Computed values

Formula & Symmetry & System & Method & Remark & Result \\
\hline
bare m-HfO2(001) + 5.7 HBr(ads)/nm² in a rearranged geometry & - & removal of one surface atom as HfBr4(g), in-plane supercell area: 1.05 nm2 & HSE06//r²SCAN+rVV10 & not checked against measurements; a rebuilt layer, which a real surface needn't reach; an upper bound & minimum removal energy over the sites sampled, any ligands coming from the surface 2.74 eV \\
Si & - & substitutional S impurity, charge +1, spin 1/2, about C3v symmetry, nucleus: S with 4 Si at 2.42 to 2.46 Å, part of the defect, 2.45 Å from the atom with the most spin & HSE06 & the isotropic part lacks core polarization & ³³S principal hyperfine coupling constant of smallest magnitude 326 MHz; sulfur-33 hyperfine interaction principal value of second-largest magnitude 326 MHz; largest-magnitude principal component of A(³³S) 327 MHz \\
homogeneous gas reaction in which MoF6 and Si2H6 swap ligands to yield MoHF5 and SiH3SiH2F & - & - & ωB97X-D3(BJ) & - & r(Mo–H) for the bond formed in the first product 1.65 Å; Mayer bond order between the newly bonded Mo and H atoms in the first product 0.92; Hirshfeld atomic charge of molybdenum in product 1 1.06 e; r_Si–F (new bond in product 2) 1.61 Å; MBO of the newly formed Si–F bond in product 2 1.06; Hirshfeld atomic charge of silicon at the reaction centre in the second product 0.33 e \\
the gas-phase ligand exchange IrCl(CO)3 + AlH(CH3)2 → IrH(CO)3 + Al(CH3)2Cl & - & - & ωB97X-D3(BJ) & - & reaction entropy ΔS_r (298 K, 1 bar) 6.9 J/(mol K); zero-point energy correction to the reaction enthalpy 2.7 kJ mol⁻¹ \\
bare (110) face of molybdenum & - & reaction Ru(tmm)(CO)3 → Ru(tmm)(CO)3* (between the inhibitors; Ru(tmm)(CO)3 = tricarbonyl(trimethylenemethane)ruthenium) at a full inhibitor layer of ethanol (bound by EtOH → C2H5O* + ½ H2; 5.9 per nm²), supercell area 1.54 nm², p_gas = 10 Pa & transition-state theory on rev-vdW-DF2//r²SCAN+rVV10 & not checked against measurements; from a constrained structure, not a true saddle; the inhibitors move aside, over an unknown barrier; the top may be a constrained point on the way into the layer; with estimated vibrations & log10[k(250 °C)/s⁻¹] for the adsorbed precursor state reacting -1.4 \\
a-InGaO (In:Ga = 2:1) & - & O atom (neighbours Ga at 1.84 Å (which has 5 O), In at 2.08 Å (6 O), In at 2.25 Å (6 O); 2.83 Å from the defect) at interstitial H (charge 0; as H on metal; nearest metals In at 2.1 Å, Ga at 2.7 Å, In at 2.8 Å, In at 3.2 Å and Ga at 3.2 Å) & HSE06 on r²SCAN geometries & a learned potential made the glass; the structure isn't a minimum in HSE06; this form is never the stable one in HSE06 & isotropic component of the ¹⁷O hyperfine tensor -11.1 MHz; ¹⁷O hyperfine tensor eigenvalue closest to zero -4.4 MHz; principal ¹⁷O hyperfine coupling constant of intermediate magnitude -4.5 MHz; largest-magnitude principal component of the oxygen-17 hyperfine interaction -24.3 MHz \\
amorphous phase of In-Ga-Zn-O with 3:1:1 cation stoichiometry & - & O atom (of a hydroxyl; neighbours Ga at 1.90 Å (which has 4 O), Zn at 2.00 Å (4 O); H at 0.974 Å; 0.97 Å from the defect) at interstitial H (charge -1; as a hydroxyl; nearest metals Ga at 2.4 Å, Zn at 2.7 Å, Ga at 2.8 Å, Zn at 2.8 Å and Zn at 3.0 Å) & LAK on r²SCAN geometries & such values missed their lab check; a learned potential made the glass; it may ionize in a larger cell; metals trap two of the electrons, and in HSE06 such forms are almost never as stable as charge +1; includes a lasting rearrangement of the glass; the sign means little, as η is near 1 & C_Q (e²qQ/h) of ¹⁷O -6.42 MHz; asymmetry parameter of the nuclear quadrupole interaction 1 \\
Y4C5 & Pbam & r2SCAN structure, axes c < a < b & r²SCAN+SOC & - & mean Fermi velocity v_F 4.74 ×10⁵ m/s \\